Calculated properties

| Formula | System | Method | Magnetic moment summed over the atomic spheres of the SiCl at 10.02 fs [μB] | Magnetic moment summed over the atomic spheres of the SiCl at 20.92 fs [μB] | Magnetic moment summed over the atomic spheres of the SiCl at 35.04 fs [μB] | Magnetic moment summed over the atomic spheres of the SiCl at 50.44 fs [μB] | Magnetic moment summed over the atomic spheres of the SiCl at 70.24 fs [μB] | Magnetic moment summed over the atomic spheres of the SiCl at 92.24 fs [μB] |
|---|---|---|---|---|---|---|---|---|
| (100) face of Si0.5Ge0.5, 2×1 reconstructed and covered with one hydrogen per dimer atom, after gaining 0.8 HCl units per square nanometer | recoil ejection of SiCl from the surface, SiCl launched outward along the surface normal as a whole with 8.763 eV, one trajectory, 1 Si-Si and 2 Si-Ge bonds to the substrate, Si 1.93 Å under the highest atom, 1.22 nm² surface cell, 0 K | r2SCAN molecular dynamics | 0.00 | 0.00 | 0.00 | 0.01 | 0.00 | 0.00 |